First-principles data

crystal & space group & case & method & remark & ΔE$_f$ [eV] \\
\hline
rutile nickel fluoride & - & neutral H interstitial, 24-atom cell, F-rich growth conditions & GGA-PBEsol & - & 1.1 \\
Pt$_2$S$_3$Te & P3m1 & neutral interstitial Pt, 24-atom supercell, elemental reference states & vdW-DF-C09 & doubtful: it includes the strain energy of another functional's geometry & 2.5 \\
In2GeSiO7 & Cm & neutral In vacancy, 33-atom cell, from the pure elements & GGA-PBEsol & - & 9.6 \\
LiBaH3 & Pm-3m & neutral H vacancy, 40-atom cell, from the pure elements & PBEsol+D3(BJ) & doubtful: it includes the strain energy of another functional's geometry & 1.4 \\
HfSTe & P3m1 & neutral antisite Te on the S sublattice (site 3 of 4), 36-atom supercell, elemental reference states & MACE-MPA-0 (machine-learned potential) & doubtful: it includes the strain energy of another functional's geometry & 1.4 \\
Sn$_2$MgSSe$_2$ & P$\bar{3}$m1 & neutral Mg monovacancy, 24-atom supercell, elemental reference states & r²SCAN & - & 2.2 \\
Ti$_3$TaSi$_2$Ge$_2$ & Pmmm & neutral Ti monovacancy (site 1 of 3), 32-atom supercell, elemental reference states & GGA-PBE & - & 1.6 \\
magnesium cadmium zinc telluride (MgCdZnTe$_3$) & P3m1 & neutral antisite Zn on the Mg sublattice, 24-atom supercell, elemental reference states & GGA-PBE & - & 0.9 \\
orthorhombic MgSiN2 & Pna21 & neutral Si vacancy, 32-atom cell, from the pure elements & GGA-PBEsol & - & 12.1 \\
gallium aluminum arsenide (GaAl$_3$As$_4$) & Pm & neutral As monovacancy (site 7 of 8), 32-atom supercell, elemental reference states & r²SCAN & doubtful: it includes the strain energy of another functional's geometry & 4.6 \\
niobium tungsten molybdenum sulfide (NbWMo$_2$S$_8$) & Pmm2 & neutral S monovacancy (site 4 of 4), 24-atom supercell, elemental reference states & rev-vdW-DF2 & doubtful: it includes the strain energy of another functional's geometry & 3.1 \\
hexagonal tungsten disilicide & P6$_2$22 & neutral Si monovacancy, 27-atom cell, Si-rich growth conditions & GGA-PBE & - & 1.0 \\